We ran ωB97M-V/SMD//B3LYP-D4 with no outer waters on Co(NH3)3(H2O)3²⁺ (aq) (octahedral, quartet) and found that its IAO charge on Co is 1.39 e, its average IAO charge per NH3 ligand is 0.12 e, its average H2O ligand charge (IAO) is 0.08 e, its IAO charge on the most positive H is 0.431 e and its electron spin population at the cobalt centre is 2.78.
We ran ωB97M-V/SMD//B3LYP-D4 with no outer waters on Co(C2H3N3)(H2O)5²⁺ (aq) (octahedral, quartet, ligand bound by 1 ring N, protonated at ring N; ligand, in any protonation state: 1,2,3-triazole) and found that its IAO charge on Co is 1.42 e, its intrinsic atomic orbital charge on the 1,2,3-triazole ligand is 0.15 e, its average H2O ligand charge (IAO) is 0.09 e, its IAO charge on the most positive H is 0.436 e and its electron spin population at the cobalt centre is 2.79.
We ran ωB97M-V/SMD//B3LYP-D4 with no outer waters on aqueous [CoF2(H2O)4]⁺ (octahedral, singlet) and found that its IAO charge on Co is 1.57 e, its average intrinsic atomic orbital (IAO) charge per F ligand is -0.71 e, its average H2O ligand charge (IAO) is 0.21 e and its IAO charge on the most positive H is 0.451 e.
When the aqueous [CoF3(OH)]²⁻ ion (tetrahedral, quartet) is calculated with ωB97M-V/SMD//B3LYP-D4 with no outer waters, the IAO charge on Co is 1.42 e, the average intrinsic atomic orbital (IAO) charge per F ligand is -0.87 e, the partial charge on the hydroxide ligand from intrinsic atomic orbital analysis is -0.82 e, the IAO charge on the most positive H is 0.363 e and the electron spin population at the cobalt centre is 2.77.
When the water-solvated [Co(C4H2O4)(H2O)5] complex (octahedral, quartet, ligand bound by 1 carboxyl O; ligand, in any protonation state: maleate) is calculated with ωB97M-V/SMD//B3LYP-D4 with no outer waters, the IAO charge on Co is 1.42 e, the intrinsic atomic orbital charge on the maleate ligand is -1.62 e, the average H2O ligand charge (IAO) is 0.04 e, the IAO charge on the most positive H is 0.435 e and the electron spin population at the cobalt centre is 2.79.
When aqueous [CoCl(OH)(H2O)4]⁺ (octahedral, singlet) is calculated with ωB97M-V/SMD//B3LYP-D4 with no outer waters (remark: a closed shell was kept, though an open one is lower; a species may have a lower form), the IAO charge on Co is 1.40 e, the IAO charge on the Cl ligand is -0.58 e, the partial charge on the hydroxide ligand from intrinsic atomic orbital analysis is -0.55 e, the average H2O ligand charge (IAO) is 0.18 e and the IAO charge on the most positive H is 0.445 e.
We ran ωB97M-V/SMD//B3LYP-D4 with no outer waters on [CoCl(H2O)5]⁺(aq) (octahedral, quartet) and found that its IAO charge on Co is 1.39 e, its IAO charge on the Cl ligand is -0.80 e, its average H2O ligand charge (IAO) is 0.08 e, its IAO charge on the most positive H is 0.434 e and its electron spin population at the cobalt centre is 2.79.
When the water-solvated [CoCl2(H2O)4] complex (octahedral, quartet) is calculated with ωB97M-V/SMD//B3LYP-D4 with no outer waters, the IAO charge on Co is 1.35 e, the average intrinsic atomic orbital (IAO) charge per Cl ligand is -0.82 e, the average H2O ligand charge (IAO) is 0.07 e, the IAO charge on the most positive H is 0.429 e and the electron spin population at the cobalt centre is 2.78.
We ran ωB97M-V/SMD//B3LYP-D4 with no outer waters on Co(NH2OH)(H2O)5²⁺ (aq) (octahedral, quartet, ligand bound by 1 O on N, protonated at amine N; ligand, in any protonation state: hydroxylamine) and found that its IAO charge on Co is 1.42 e, its q_IAO(NH2OH ligand) is 0.13 e, its average H2O ligand charge (IAO) is 0.09 e, its IAO charge on the most positive H is 0.437 e and its electron spin population at the cobalt centre is 2.78.
When the water-solvated [Co(HO2)(O2)(H2O)4] complex (octahedral, quintet, ligand bound by 2 O, protonated at O; ligand, in any protonation state: peroxide) is calculated with ωB97M-V/SMD//B3LYP-D4 with no outer waters (remark: a ligand is largely a radical, so the oxidation state is only formal), the IAO charge on Co is 1.37 e, the q_IAO(HO2 ligand) is -0.76 e, the q_IAO(O2 ligand) is -0.79 e, the average H2O ligand charge (IAO) is 0.04 e, the IAO charge on the most positive H is 0.429 e and the electron spin population at the cobalt centre is 2.75.
We ran ωB97M-V/SMD//B3LYP-D4 with no outer waters on the water-solvated [Co(C4H4O6)(H2O)3] complex (octahedral, quartet, ligand bound by 1 alcohol OH and 2 carboxyl O, protonated at alcohol O and coordinated alcohol O; ligand, in any protonation state: L-tartrate) and found that its IAO charge on Co is 1.41 e, its intrinsic atomic orbital charge on the L-tartrate ligand is -1.67 e, its average H2O ligand charge (IAO) is 0.09 e, its IAO charge on the most positive H is 0.436 e and its electron spin population at the cobalt centre is 2.79.